Calculated properties

Task: estimate the GGA-PBE result for Ni2SeS (P-6m2, no. 187).
Answer: average vF 3.685 10⁵ m/s